Hf2CrN3 (C2/m), Immm order; MACE-MPA-0 (machine-learned potential); energy relative to the ordered C2/c structure -1.146 meV/atom
Pb3Se2Te (C2/m), Immm order; GFN1-xTB (tight binding); energy relative to the ordered C2/c structure 15.69 meV/atom